Calculated properties

compound	space group	system	theory	remark	result
(100)-oriented Sc2BiSbO8 surface	Cmmm	10.0 Å thin film	DFT-LDA	-	work function φ 7.6 eV
(110)-oriented Fe5O8 surface	C2/m	4.8 Å thin film	HISS	doubtful: this k-mesh is coarse for a metal	ionisation energy 6.8 eV
Ag2ZnSiTe4	I-4	-	DFT (PBEsol)	-	C13 43.47 GPa; C33 62.40 GPa; C44 24.47 GPa; VRH Poisson's ratio 0.341
Ti3MoRh	Cmcm	-	r2SCAN+SOC	doubtful: it includes the strain energy of another functional's geometry	formation energy from the elements -0.5 eV per atom
Au2InSn	-	(11-20) film, about 8 Å thick (on the ordered crystal's own axes)	MVS	-	electronic DOS in a window of about ±0.2 eV centered on the Fermi energy 0.341 states/eV per atom
BaCo2S3	Cmcm	N-on-S substitution (4-fold site), 1/12 substitution	DFT (PBEsol)	-	substitutional energy 1.4 eV
(100)-oriented Fe5Co3 surface	I4/mmm	5.9 Å thin film	WC	-	electronic DOS in a window of about ±0.2 eV centered on the Fermi energy 0.865 states/eV per atom; spin polarization near the Fermi level -47.01 %; highest spin magnetic moment among all atomic sites 2.754 μ_B
(010)-oriented BaYCuSe3 surface	P21/m	6.1 Å thin film	hybrid DFT (HSE06)	-	calculated minimum direct band gap 1.926 eV
ScO2 (scandium dioxide)	C2/m	Mg-on-Sc substitution, 1/8 substitution	mBEEF	doubtful: it includes the strain energy of another functional's geometry	substitutional energy 4.7 eV
CoFeNiO4	Imma	-	DFT (r2SCAN)	-	highest spin magnetic moment among all atomic sites 3.784 μ_B
FeNi3S4	P-43m	-	DFT (PBEsol)	-	electronic DOS in a window of about ±0.4 eV centered on the Fermi energy 0.678 states/eV per atom; spin polarization near the Fermi level 22.73 %; highest spin magnetic moment among all atomic sites 0.660 μ_B
RbTlS5	Cm	Te-on-S substitution (site 3 of 3), 1/20 substitution	MACE-MPA-0 (machine-learned potential)	-	substitutional energy 0.2 eV